DFT results

Within RPA@PBEsol, Nb3CoRu2Si3 (space group Amm2) (remark: doubtful: it includes the strain energy of another functional's geometry) is found to have an energy of mixing from NbRuSi and NbCoSi in the P-62m structure of 10.46 meV/atom.